First-principles data

Q: What does Quantum ESPRESSO (PBE, charged gate) give for the H/Ge2/methyl film stretched by 2.2% and carrying 7.5×10¹² e⁻/cm²?
A: The Stark shift of the gap is -29 meV, the gate voltage is 1.12 V and the capacitance-equivalent thickness is 2.19 nm.